Simulation summary

formula; symmetry; case; theory; remark; formation energy E_f [eV]
PtNiSr3O6; R-3c; neutral fluorine interstitial defect (F(i)), 44-atom supercell, referenced to the pure elements; hybrid DFT (HSE06); doubtful: it includes the strain energy of another functional's geometry; -0.5
GaIn4ScN6; P3; neutral indium vacancy (V(In)) (site 1 of 2), 36-atom supercell, referenced to the pure elements; GAM; doubtful: it includes the strain energy of another functional's geometry; 5.2
WTa3; P4/mmm; neutral tantalum vacancy (V(Ta)) (next to 4 Ta and 4 W), 32-atom simulation cell, W-rich chemical potentials; MACE-MPA-0 (machine-learned potential); -; 3.7
CoBaF6; R-3m; neutral cobalt vacancy (V(Co)), 32-atom supercell, referenced to the pure elements; DFT (r2SCAN); doubtful: the run may have ended in a false, metastable or unconverged electronic or spin state; 11.4
Al5Ag6; Cm; neutral aluminum vacancy (V(Al)) (next to 4 Ag and 8 Al), 33-atom simulation cell, Al-rich chemical potentials; DFT-PBEsol; -; 0.8
Ca3SbBr3; Pm-3m; neutral bromine-on-antimony antisite (Br(Sb)), 28-atom supercell, referenced to the pure elements; GAM; doubtful: it includes the strain energy of another functional's geometry; 0.7
Rb2NiAs2; Cmcm; neutral Ni-on-As antisite, 30-atom cell, from the pure elements; DFT (r2SCAN); -; 3.5
Ba4SSe3; R-3m; neutral Se vacancy (site 2 of 2), 32-atom cell, from the pure elements; DFT (r2SCAN); -; 5.1
Ti4Si2CN; P-3m1; neutral N vacancy, 32-atom cell, from the pure elements; DFT-PBEsol; doubtful; 4.5
W3Se2Te4; P-6m2; neutral W vacancy (next to 6 Te), 36-atom cell, from the pure elements; r²SCAN+rVV10; -; 2.4
Nb3TiZr2N6; P3m1; neutral nitrogen vacancy (V(N)) (site 5 of 6), 48-atom supercell, referenced to the pure elements; r²SCAN+rVV10; -; 3.1
Sn2AuZr6; P31m; neutral zirconium vacancy (V(Zr)) (13-fold site), 27-atom supercell, referenced to the pure elements; rMS-RPBEl; doubtful: it includes the strain energy of another functional's geometry; 3.2
TiNbWAl9; Cm; neutral Al vacancy (next to 8 Al, 3 Ti and 1 W), 36-atom cell, from the pure elements; DFT (LDA); doubtful: it includes the strain energy of another functional's geometry; 2.3
AlAu4ScMg2; R-3m; neutral scandium vacancy (V(Sc)), 32-atom supercell, referenced to the pure elements; hybrid DFT (HSE06); doubtful: it includes the strain energy of another functional's geometry; 2.4
In4Ga4PSb7; Pm; neutral Sb vacancy (site 3 of 7), 32-atom cell, from the pure elements; MS1; doubtful: it includes the strain energy of another functional's geometry; 2.1
GaTi3CN; P-3m1; neutral titanium vacancy (V(Ti)) (next to 6 N), 48-atom supercell, referenced to the pure elements; MS0; doubtful: it includes the strain energy of another functional's geometry; 2.9